crystal	symmetry	case	method	remark	result
AuCu2Sn	Ama2	-	GGA-PBE	-	electronic DOS in a window of about ±0.2 eV centered on the Fermi energy 0.259 states/eV per atom
TaW	Cmmm	-	EAM (force field)	-	relative total energy (P2/m phase taken as zero) -8.57 meV/atom
WMoN2	P-3m1	+1.6% biaxial strain in the (10-10) plane	WC	-	electronic DOS in a window of about ±0.2 eV centered on the Fermi energy 0.467 states/eV per atom; mean magnitude of the group velocity on the Fermi surface 7.087 10⁵ m/s; strain-induced change in total energy 12.80 meV/atom; average in-plane stress (σxx + σyy)/2 (tensile > 0) 12.45 GPa
BiPbO2	P63/mmc	-	LDA	doubtful: it includes the strain energy of another functional's geometry	heat of formation -0.99 eV/atom